DFT results

Formula	Space group	Case	Functional	Remark	Result
LuVO₄	C2/c	Re_{Lu} defect, 1 in 4	vdW-DF-cx	doubtful: it includes the strain energy of another functional's geometry	energy of substitution 9.38 eV
Nb₂IrRh	P4/mmm	Rh_{Ir}× defect, 32-atom cell	HSE03	-	density of states within about 0.4 eV of the Fermi energy 0.712 states/eV per atom
TiIrZn₂ (001) surface	P2₁/m	10.0 Å film	PBEsol	-	E_vac − E_F 4.54 eV
La3Pd2CuAl3	P31m	-	PBEsol	-	density of states within about 0.4 eV of the Fermi energy 0.551 states/eV per atom
Sc₃Ru₂Ir (110) surface	P4/mmm	6.7 Å film	PBEsol	-	E_vac − E_F 4.34 eV
SbAlTe₃ (010) surface	P2₁/m	4.0 Å film	PBEsol	-	electron affinity (EA) 3.84 eV
CsKSe5	Cm	-	HSE06	-	theoretical largest energy gap near the Fermi level 1.536 eV; theoretical gap between the highest occupied and lowest unoccupied levels 1.536 eV
PbSiGe₆	I-4	-	GFN1-xTB (tight binding)	-	v_t (polycrystal) 2.340 km s⁻¹; Θ_D (elastic) 263.8 K
YMoW₃Cu₃O₁₂	R-3	-	HSE06	-	magnetic moment 0.00 μ_B/atom
Pd₃Au₄AgSn₈	P-3m1	Ga_{Sn} defect (site 4 of 4), 1 in 24	HSE06	-	density of states within about 0.4 eV of the Fermi energy 0.294 states/eV per atom
InGaPSb	P3m1	Si_{P} defect, 1 in 9	HSE06	-	energy of substitution 1.63 eV
YAlO3	Pnma	B substituting for Al, 1 in 8	PBEsol	-	energy of substitution 3.46 eV
AuGaSe₂	Cc	V_{Au}× defect, 32-atom cell, from the pure elements	HSE06	doubtful: it includes the strain energy of another functional's geometry	ΔE_f 1.02 eV
MnFeNi2	Pmmm	-	PBEsol	not the ground state	density of states within about 0.2 eV of the Fermi energy 1.264 states/eV per atom; Fermi velocity averaged over the Fermi surface 2.243 10⁵ m/s; spin polarization near E_F 39.60 %; largest on-site spin moment 2.274 μB
TeO3	P6322	Ta substituting for Te, 1 in 12	mBEEF	doubtful: it includes the strain energy of another functional's geometry	energy of substitution -5.48 eV
LaCrSe₃ (010) surface	Pnma	5.9 Å film	HSE06	-	electron affinity (EA) 4.71 eV